First-principles data

We ran harmonic transition-state theory on RPBE//rev-vdW-DF2 on H2* + F* → HF* + H* on Ir(211) predosed to 14.6 F per nm² (1.09 nm² cell) (remark: an adsorbed state may be short-lived; the layer rearranges into a lower form than its reference; the layer has a lower arrangement that the search missed; the layer rearranges into a higher form than its reference, and a lower one may exist) and found that its lg(k_rev/s⁻¹) at 300 °C, site-normalised, unit coverages is -6.9. We ran harmonic transition-state theory on r2SCAN+rVV10//rev-vdW-DF2 on the reaction Ru(cymene)(tmm)* → Ru(cyclo[C(C(CH3)2)CHCHC(CH3)CHCH])(tmm)* + H* on Ru(0001) (cymene: p-cymene, tmm: trimethylenemethane) (remark: the same calculation in rev-vdW-DF2 missed its lab check on barriers; an adsorbate's ring lies on the surface, and has nearly left its metal) and found that its lg(k_rev/s⁻¹) at 300 °C, site-normalised, unit coverages is -18.4. When the reaction N2* → 2 N* on Sc/Si-terminated ScSi(010) (axes c < a < b) is calculated with harmonic transition-state theory on r2SCAN+rVV10//rev-vdW-DF2 (remark: the same calculation in rev-vdW-DF2 missed its lab check on barriers; a lower minimum than the products' lies just after the saddle; an earlier saddle may be higher; no saddle was found on the path), the lg(k_rev/s⁻¹) at 300 °C, site-normalised, unit coverages is 2.1. When the reaction Si3H8* → SiH3SiH2* + SiH3* on Ni/Si-terminated NiSi(111) precovered with 6.9 Cl per nm² (1.16 nm² cell) is calculated with harmonic transition-state theory on optB88-vdW//rev-vdW-DF2 (remark: the same calculation in rev-vdW-DF2 missed its lab check on clean surfaces' barriers), the lg(k_rev/s⁻¹) at 300 °C, site-normalised, unit coverages is -11.2 and the log₁₀ of the reaction probability per gas-surface collision at 300 °C, without blocking by the layer is -20.5.